As measured, SnO2 (P42/mnm) has an electron affinity of 4.8 eV. A (101)-oriented surface of rutile SnO₂ (P4₂/mnm) (10.8 Å thick) was studied in DFT (PBE), where its conduction band minimum below the vacuum level equals 6.6 eV. Within DFT (PBE), a (112̄0)-oriented surface of NaGeN (P6₃mc) (4.7 Å thick) is found to have a conduction band minimum below the vacuum level of 2.1 eV.